Simulation summary

We ran HSE on H interstitial near the amorphous Al2O3/amorphous SiO2 interface (4.9 Å inside a-Al2O3 from interface 2, coordinated by 1 O (q = +1) or 2 Al (q = -1)) (remark: one site in one model; shallow levels aren't counted; includes a wider rearrangement of the stack) and found that its most stable defect charge state with the Fermi energy at the amorphous Al2O3 valence-band edge is 1 e and its q(E_F = E_CBM), a-Al2O3 is -1 e.